DFT results

Q: What does r²SCAN give for the (010) surface of Cs4IrO4 [C2/m, no. 12] (10.0 Å film)?
A: The IP is 2.89 eV.

Task: estimate the GGA-PBEsol result for the (11-20) surface of Ga3N2P [P3m1, no. 156] (5.1 Å film).
Answer: IP 5.23 eV

Q: What does HSE12 give for the (001) surface of SrCoGe2O6 [C2/c, no. 15] (7.9 Å film)?
A: The IP is 7.11 eV.

Task: estimate the AM05 result for the (010) surface of SnGeSeTe [R3m, no. 160] (8.3 Å film).
Answer: IP 4.56 eV

Task: estimate the HISS+SOC result for a (110) film of Cs2RbScF6 (about 13 Å thick (on the ordered crystal's own axes)).
Answer: IP 9.45 eV

Q: What does GGA-PBEsol give for the (110) surface of ZrNH [F-43m, no. 216] (3.5 Å film)?
A: The IP is 5.06 eV.

Task: estimate the HSE06 result for the (11-20) surface of CaMgCu2P2 [P-3m1, no. 164] (3.9 Å film).
Answer: IP 4.26 eV

Task: estimate the r2SCAN+rVV10 result for Br substituting for I in a sheet of ThNI (12.5% Br).
Answer: IP 6.25 eV

Task: estimate the rVV10 result for a 2D sheet of Sb2STe2 [Pm, no. 6] (2 layers) (remark: doubtful).
Answer: IP 5.47 eV

Q: What does rev-vdW-DF2 give for the (010) surface of Tl2HgSe2 [Pbam, no. 55] (5.7 Å film)?
A: The IP is 4.83 eV.

Q: What does BEEF-vdW give for the (100) surface of orthorhombic BeSiN2 [Pna21] (7.5 Å film)?
A: The IP is 5.97 eV.

Q: What does r²SCAN give for the (001) surface of Ca2BiF [P2_1/c, no. 14] (10.3 Å film)?
A: The IP is 4.22 eV.

Q: What does r²SCAN give for the (110) surface of LiTlSe2 [I-42d, no. 122] (8.4 Å film)?
A: The IP is 6.16 eV.

Task: estimate the HSE06 result for the (11-20) surface of ZnGaAsS [R3m] (13.7 Å film).
Answer: IP 5.75 eV

Task: estimate the HSE06 result for the (11-20) surface of Ga4AlN2P3 [R3m, no. 160] (5.4 Å film).
Answer: IP 5.82 eV

Task: estimate the GGA-PBEsol result for a neutral Al vacancy defect (Vac_Al) in a sheet of CoAlCl6 (32-atom cell) (remark: doubtful).
Answer: IP 6.91 eV

Q: What does GGA-PBEsol give for the (001) surface of SrGeSe3 [C2/m, no. 12] (9.4 Å film)?
A: The IP is 5.08 eV.

Q: What does r2SCAN+D3(BJ) give for a 2D sheet of InBiS [C2/m, no. 12] (3 layers)?
A: The IP is 4.87 eV.

Task: estimate the PBEsol+D3(BJ) result for the (001) surface of CsAuSe3 [C2/c] (14.1 Å film).
Answer: IP 4.89 eV

Q: What does BEEF-vdW give for a sheet of Ca2MnI6 [R-3] (1 layer)?
A: The IP is 6.33 eV.

Q: What does HSE06 give for the (11-20) surface of RbCaCl3 [R3c] (3.8 Å film)?
A: The IP is 7.62 eV.

Task: estimate the rev-vdW-DF2 result for a sheet of AgHS [Aem2] (1 layer).
Answer: IP 5.38 eV

Q: What does AM05 give for the (11-20) surface of LiLuSTe [P3m1, no. 156] (12.2 Å film)?
A: The IP is 4.81 eV.

Q: What does HSE06 give for the (110) surface of α-PbO2-type SnO2 [Pbcn] (3.7 Å film)?
A: The IP is 8.87 eV.
As measured, SnO2 (P42/mnm) has an ionisation energy of 7.9 eV.